Simulation summary

According to DFT-PBEsol, HfZr2CN2 (space group C2/m, #12) ((001) biaxial strain, ε∥ = +1%, ε⊥ = 0) has a mean nearest-neighbour (NN) spacing of 2.278 angstrom, a shortest Hf–neighbor distance in the first coordination shell of 2.257 angstrom and a largest Hf–ligand distance in the first coordination shell of 2.316 angstrom.

According to r2SCAN+rVV10, W3MoSe4Te4 (space group Pm, #6) (under +3.6% shear between [001] and [010]) has a mean nearest-neighbour (NN) spacing of 2.609 angstrom, a shortest Te–neighbor distance in the first coordination shell of 2.687 angstrom and a largest Te–ligand distance in the first coordination shell of 2.819 angstrom.

According to DFT-PBE, Ba2ScTaO6 (space group Amm2, #38) (+1% strain along the [010] axis, no transverse cell relaxation) has a mean nearest-neighbour (NN) spacing of 2.168 angstrom, a shortest O–neighbor distance in the first coordination shell of 1.951 angstrom and a largest O–ligand distance in the first coordination shell of 2.234 angstrom.

According to DFT (LDA), a 2D sheet of ZrSn2Te6 has a mean nearest-neighbour (NN) spacing of 2.875 angstrom, a vertical height h between the lowest and highest atoms of 3.591 angstrom, an a of 3.791 angstrom, a b-axis length of 21.67 angstrom and an average distance from the Te site to its 3 nearest neighbors of 2.898 angstrom.

At the DFT-PBE level, a 2D sheet of MoS2 (molybdenum disulphide) (-2% uniaxial strain along the shortest lattice vector) shows a mean nearest-neighbour (NN) spacing of 2.402 angstrom, a vertical height h between the lowest and highest atoms of 3.142 angstrom, a shortest S–neighbor distance in the first coordination shell of 2.402 angstrom, a largest S–ligand distance in the first coordination shell of 2.420 angstrom and an in-plane strain perpendicular to the loading direction of 0.478 %.

At the DFT-PBE level, In3GaO6 (space group R3, #146) (under +2.4% shear between [0001] and [11-20]) shows a mean nearest-neighbour (NN) spacing of 2.072 angstrom, a shortest In–neighbor distance in the first coordination shell of 2.124 angstrom and a largest In–ligand distance in the first coordination shell of 2.330 angstrom.

According to DFT-PBE, Ge2N2O (space group Cmc21, #36) ((100) biaxial strain, ε∥ = +2%, ε⊥ = 0) has a mean nearest-neighbour (NN) spacing of 1.813 angstrom, a shortest Ge–neighbor distance in the first coordination shell of 1.784 angstrom and a largest Ge–ligand distance in the first coordination shell of 1.866 angstrom.

According to DFT-PBE, TaVRe2 (space group P2/m) (on the lattice of TaNbRe2) has a mean nearest-neighbour (NN) spacing of 2.730 angstrom and an average distance from the V site to its 8 nearest neighbors of 2.755 angstrom.

According to DFT-PBE, GaF3 (space group R-3c) (on the lattice of AlF3) has a mean nearest-neighbour (NN) spacing of 1.910 angstrom and an average distance from the Ga site to its 6 nearest neighbors of 1.910 angstrom.

At the DFT (LDA) level, Ta2O5 (tantala) (space group Cm, #8) (under +1.5% shear between [001] and [010]) shows a mean nearest-neighbour (NN) spacing of 1.932 angstrom, a shortest Ta–neighbor distance in the first coordination shell of 1.856 angstrom and a largest Ta–ligand distance in the first coordination shell of 2.266 angstrom.

According to DFT-PBE, Ga4PAs2Sb (space group Amm2, #38) (lattice parameters set to In4PAs2Sb values) has a mean nearest-neighbour (NN) spacing of 2.629 angstrom and an average distance from the Ga site to its 4 nearest neighbors of 2.706 angstrom.

According to DFT-PBE, Li4Cu2GeSb (space group P-4m2) (+3.6% biaxial strain in the (100) plane, other dimensions held) has a mean nearest-neighbour (NN) spacing of 2.653 angstrom, a shortest Ge–neighbor distance in the first coordination shell of 2.592 angstrom and a largest Ge–ligand distance in the first coordination shell of 2.688 angstrom.

According to DFT-PBE, BaZrAl4Ge4 (space group P2/m, #10) ((001) biaxial strain, ε∥ = -1.5%, ε⊥ = 0) has a mean nearest-neighbour (NN) spacing of 2.613 angstrom, a shortest Ba–neighbor distance in the first coordination shell of 3.103 angstrom and a largest Ba–ligand distance in the first coordination shell of 3.644 angstrom.

According to DFT-PBEsol, GeSi3C3Sn (space group P3m1, #156) ((0001) biaxial strain, ε∥ = +3%, ε⊥ = 0) has a mean nearest-neighbour (NN) spacing of 1.980 angstrom, a shortest Si–neighbor distance in the first coordination shell of 1.892 angstrom and a largest Si–ligand distance in the first coordination shell of 2.074 angstrom.

At the DFT-PBEsol level, GeTi2O6 (space group C2, #5) (lattice parameters set to HfTi2O6 values) shows a mean nearest-neighbour (NN) spacing of 1.815 angstrom and an average distance from the Ge site to its 4 nearest neighbors of 1.792 angstrom.

According to DFT-PBEsol, SnPbGe2 (space group P-4m2, #115) ((110) biaxial strain, ε∥ = -1.5%, ε⊥ = 0) has a mean nearest-neighbour (NN) spacing of 2.649 angstrom, a shortest Pb–neighbor distance in the first coordination shell of 2.687 angstrom and a largest Pb–ligand distance in the first coordination shell of 2.687 angstrom.